DFT results

Calculations on an O atom (neighbours Zn at 1.90 Å (which has 4 O), In at 2.06 Å (5 O), In at 2.10 Å (5 O); H at 2.24 Å; 2.24 Å from the defect) at interstitial H (charge 0; as H on metal; nearest metals Zn at 2.2 Å, In at 2.5 Å, In at 2.6 Å, In at 2.9 Å and Zn at 3.0 Å) in amorphous In-Zn oxide (In:Zn = 1:2) with HSE06 on r²SCAN geometries (remark: a learned potential made the glass; the structure isn't a minimum in HSE06; this form is never the stable one in HSE06) yield a one-third of the trace of the ¹⁷O hyperfine tensor of -57.2 MHz, an oxygen-17 principal hyperfine parameter A of smallest magnitude of -43.0 MHz, a ¹⁷O hyperfine tensor eigenvalue of second-largest magnitude of -43.9 MHz and a largest-magnitude principal value of the ¹⁷O hyperfine tensor of -84.9 MHz. Calculations on the initial uptake of HfCl4 after the inhibitor trimethoxy(propyl)silane (100 Pa; a full layer wherever it stays) on bare (001) face of TiSi2 in the C54 structure versus a-SiO2 with an areal OH density of 4.1 nm⁻² (precursor at 10 Pa) with transition-state theory on rev-vdW-DF2//r²SCAN+rVV10 (no better than guessing on published processes) (remark: this method missed its lab check on sticking probabilities; first steps on ideal surfaces, not a film's selectivity; one patch of a glass that a learned potential made; the slab has a lower form; this approach missed its lab check on selectivity; uptake on TiSi2(001) is rough) yield a log10 of the uptake rate ratio, TiSi2(001) versus SiO2, 150 °C of 0.1, a log10 of the uptake rate ratio, TiSi2(001) versus SiO2, 250 °C of 0.4 and a log10 of the uptake rate ratio, TiSi2(001) versus SiO2, 350 °C of 1.0. With rev-vdW-DF2//r²SCAN+rVV10, we obtain for the reaction N-H* + HfCp(NMe2)3 → N-Hf(C5H5)(NMe2)2* + HNMe2 (HfCp(NMe2)3 = (cyclopentadienyl)tris(dimethylamido)hafnium) at a full inhibitor layer of benzotriazole (bound by benzotriazole + NH2* → C6H4N3* + NH3; 3.4 per nm²) on NH2/NH-terminated amorphous Si3N4 (4.3 NH2/nm², 4.3 NH/nm²) (1.16 nm² cell) (remark: not checked against measurements; from a constrained structure, not a true saddle; its edge-sharing tetrahedra may be unusually reactive; one patch of a glass that a learned potential made; the slab has a lower form) a TS energy relative to separated reactants of 5.05 eV, an E_a from the adsorbed state of 5.73 eV and an E_TS(inhibited) − E_TS(uninhibited), each at its best site of 5.35 eV. With ωB97M-V//ωB97X-D3(BJ), we obtain for gaseous TaHF2⁺ (cation of: difluorohydridotantalum) a lowest-energy spin multiplicity of 2. Calculations on the reaction O-Hf(C5H5)(NMe2)2* + H2O → O-Hf(C5H5)(NMe2)(OH)* + HNMe2 (co-reactant's ligand exchange; following O-H* + HfCp(NMe2)3 → O-Hf(C5H5)(NMe2)2* + HNMe2; the grafted Hf is bonded to two O of the surface) on hydroxylated monoclinic ZrO2(-111) surface with a bridging OH density of 4.5 nm⁻² (1.33 nm² cell) with RPBE//r²SCAN+rVV10 (remark: r2SCAN+rVV10 missed its lab check on barriers; a higher saddle may lie on the way; the barrier may be largely the molecule's release from another site) yield an activation barrier from the adsorbed state of 1.07 eV, a transition state energy with respect to the isolated reactants of 0.47 eV, a ΔE‡_rev (adsorbed products) of 1.01 eV and an overall kinetic barrier for reaction and desorption (largest cumulative climb between any state and a later one) of 1.07 eV. Calculations on the reaction RuF5* → RuF4* + F* on Ru/Si-terminated CsCl-type RuSi(110) with harmonic transition-state theory on rev-vdW-DF2 (remark: this method missed its lab check on barriers) yield a log10(k_f/s⁻¹) at 200 °C of 4.6, a log10(k_f/s⁻¹) at 300 °C of 5.6, a log10(k_f/s⁻¹) at 400 °C of 6.3, a lg(k_rev/s⁻¹) at 300 °C, site-normalised, unit coverages of 1.5 and a log10 of the reaction probability per incident gas molecule at 300 °C of 0.0. With DFT (LDA), we obtain for SrHfO3 with the perovskite structure ((110) film at -2% biaxial strain, space group Pnma, pseudocubic axes a ≤ b, single domain at 0 K and fixed strain) (remark: not checked against measurements) an out-of-plane differential permittivity averaged over fields from −1 to +1 MV/cm of 27.7, a through-thickness polarization induced by a 1 MV/cm field of 2.36 μC/cm2 and an electrostatic energy density stored at 1 MV/cm along the film normal of 1.18 J/cm³. Calculations on a single Mo adatom on 1.5% biaxially tensile-strained Ta(110) with r²SCAN+rVV10 (remark: not checked against measurements) yield a ΔE_hop, easy direction of 0.675 eV. With r²SCAN+rVV10, we obtain for the band of the O-H stretch of hydrogen-bonded OH bonded to Si (the 3rd highest in wavenumber of 3 such; one mode per cell) at the reacting site after the step O-H* + Si(nPr)(OMe)3 → O-Si(nPr)(OMe)2* + MeOH on α-cristobalite SiO2(101) with 4.9 single silanols per nm² (1.6 nm² cell) (remark: such values missed their lab check in r2SCAN+rVV10; the product may have lower forms) a vibrational frequency in the harmonic approximation of 3328 cm⁻¹ and an ω_harm (D in place of H) of 2430 cm⁻¹. With HSE06 ΔSCF on r²SCAN geometries, we obtain for an O atom (neighbours Zn at 1.92 Å (which has 4 O), In at 2.15 Å (5 O), In at 2.39 Å (6 O), In at 2.41 Å (6 O)) in amorphous In-Zn oxide (In:Zn = 1:1) (defect-free, quenched sample 4) (remark: not checked against measurements; a learned potential made the glass) an O 1s chemical shift in binding energy, referenced to the average of all O sites in the defect-free film of -0.39 eV. Calculations on Sb_N in free-standing monolayer h-BN with DFT-HSE06 (remark: such values missed their lab check) yield a charge-state transition level (+/0) referenced to the VBM of -0.01 eV, an ε(+1/0) vs. vacuum of -6.57 eV, a charge-state transition level (0/-) referenced to the VBM of 5.50 eV and an ε(0/-1) vs. vacuum of -1.06 eV. Calculations on a C atom (in CHO; bonded to H and O, and to Ir of the surface) of reacted HCHO (split into CHO (on Ir) and H (on Ir)) on bare Ir(111) (coverage 0.98 per nm²) with RPBE ΔSCF on r²SCAN+rVV10 geometries (remark: other products may be lower) yield a C 1s core-level binding energy relative to E_F (calibrated against one experimental peak) of 285.12 eV. Calculations on the reaction SiMe2(C2H4CF3)(NMe2) → C7H15F3NSi* + H* (by C-H scission; SiMe2(C2H4CF3)(NMe2) = (dimethylamino)dimethyl(3,3,3-trifluoropropyl)silane) on clean W(110) surface (1.13 nm² cell, gas at 10 Pa) with transition-state theory on r²SCAN+rVV10 (remark: this method missed its lab check on sticking probabilities; assumes that the H is carried off) yield a log10 of the net rate per site in s⁻¹ at 150 °C, for this reaction in the absence of competing ones of 4.3, a log10 of the net rate per site in s⁻¹ at 250 °C, for this reaction in the absence of competing ones of 4.2, a log10 of the net rate per site in s⁻¹ at 350 °C, for this reaction in the absence of competing ones of 4.2 and a log10 of the net rate per site in s⁻¹ at 450 °C, for this reaction in the absence of competing ones of 4.1. Calculations on the surface reaction NH(ads) → H(ads) + N(ads) on Al-terminated Al3Ta(110) with RPBE//rev-vdW-DF2 yield a forward barrier E_a,fwd, referenced to the adsorbed reactant of 1.71 eV. Calculations on substitutional Cu on Al sites at the (101)[010] symmetric tilt grain boundary of θ-phase CuAl2 (substituting on the most open Al site, one antisite atom per 0.92 nm²) with DFT-r2SCAN (remark: not checked against measurements; a lower structure of the clean boundary exists) yield a segregation energy relative to a substitutional site in bulk CuAl2 (negative = favorable segregation) of 0.15 eV. With r²SCAN+rVV10, we obtain for one CO2 molecule in a-SiC:H (42 at.% H, Si40C44H60) (remark: not checked against measurements; the glass is a bond-switching model; for the intact gas, which may also react with the glass; in some cells the barrier is only a lower bound for its path) a permeation energy barrier ΔE_perm (top of the easiest pathway through the glass, with the free gas as zero), median value for 5 cells of 1.73 eV, a zero-point-corrected permeation barrier (maximum along the most favorable pathway through the glass, referenced to the isolated gas-phase species, median of 5 simulation cells) of 1.76 eV, a median migration energy E_m of 5 model cells (deepest site to the peak of the lowest-barrier path across the glass) of 1.69 eV and a zero-point-corrected migration barrier (maximum along the most favorable pathway through the glass, referenced to the deepest site, median of 5 simulation cells) of 1.69 eV. With DFT-HSE06, we obtain for strontium on a lattice site (Sr_{Ge}) in Ge-I (with the pure elements as reservoirs) (remark: an unsure finite-size correction; not converged with the cell's size; not checked against measurements) a charge-state 0 formation energy (E_F at the VB maximum) of 2.50 eV and a charge-state -1 formation energy (E_F at the VB maximum) of 2.74 eV. With ωB97M-V//ωB97X-D3(BJ), we obtain for gaseous W(CO)4(NH3) (name: amminetetracarbonyltungsten) (remark: not checked against measurements; far from the other functionals) a first adiabatic ionization energy of 7.06 eV. With TASK on r²SCAN+rVV10 geometries, we obtain for a shorted capacitor of polar (Pca21) Hf0.5Zr0.5O2 (111) between Ru(0001) electrodes (6 cation planes thick, ordered alloy, hcp Ru strained to fit the film, abrupt single-domain model, polarization counted from cubic fluorite, with 1/2 O removed and 1/2 N added for each outermost cation at its top interface) (remark: not checked against measurements; such voltages were far off in lab checks, mostly with the wrong sign) a top-minus-bottom electron barrier asymmetry at D = 0, expressed as a voltage of -0.29 V. With PBE0-D3(BJ) on r²SCAN+rVV10 geometries, we obtain for the reaction Si-O + HF → Si-F + H-O of one molecule with one Si-O bond in OSG network (SiCOH) of composition Si22C22O33H66 with as many CH3 groups as silicon atoms (at one 1.63 Å bond picked as typical, with the attacked Si bonded to 3 O and 1 C, and the leaving O to 2 Si at an angle of 133° to the bond) (remark: not checked against measurements; the glass is a bond-switching model) a pre-reaction complex (PRC) formation energy from the free gas molecule and the empty glass host of -0.17 eV. With r²SCAN+rVV10, we obtain for a C atom (in C11H22HfN3; bonded to 2 C and Hf, and to Al and Ru of the surface) of reacted HfCp(NMe2)3 (split into C11H22HfN3 (on Al and Ru) and H (on Ru)) on bare RuAl(110) (coverage 1.00 per nm²) (remark: other products may be lower) a smallest bonded C–C distance of 1.46 Å, a C-C bond length (max) of 1.49 Å, an interatomic distance between bonded C and Hf atoms of 2.53 Å, a C–Al(surf) bond length of 2.14 Å, a C–Ru(surf) bond length of 2.21 Å and a height above the topmost non-hydrogen atom of the adsorbate-free surface of 1.7 Å. With RPBE//rev-vdW-DF2, we obtain for BHOC(CH3)(CHC(CH3)(O))(ads) on Rh(211) (remark: the same calculation in rev-vdW-DF2 missed its lab check; a bond is so stretched that an adsorbate may be little more than its pieces; some starts fell apart, so it may be short-lived) a formation energy ΔE_f with respect to gaseous BH3, H2O, CH4 and H2 of 4.22 eV. With r²SCAN on r²SCAN+rVV10 geometries, we obtain for a surface O atom (bonded to H and Si; 1.0 Å below the surface's top heavy atom; one of 3 alike) of amorphous Si2N2O with 1.7 NH2, 3.4 OH and 3.4 NH per nm² (remark: one small patch, and a learned potential made the glass; the surface is metastable, as it has a lower form) a Q_Bader of O (ground state) of -1.46 e, a final-state partial charge on O from Bader analysis, including the charge of the core hole of -1.02 e and a full span of initial-state O 1s XPS shifts within the set of like atoms (highest − lowest) of 0.25 eV. Calculations on tetragonal (P42/nmc) Hf0.5Zr0.5O2 with Ga on 18.8% of the cation sites and compensating vacancies on 4.69% of the O sites (stress-free, one quasi-random Hf13Zr13Ga6O61 cell) with DFT-PBEsol (remark: not checked against measurements; the tetragonal cell is distorted, and is tetragonal only on average) yield an average high-frequency dielectric constant ε_∞ of 5.06.